First-principles data

cubic tungsten [Im-3m, cubic], randomly placed V atoms on W sites, 6.0 defects per 100 lattice sites; DFT (PBEsol); typical distance from V to the nearest V: 3.20 Å; typical distance from V to the nearest W: 2.69 Å; typical distance from W to the nearest W: 2.70 Å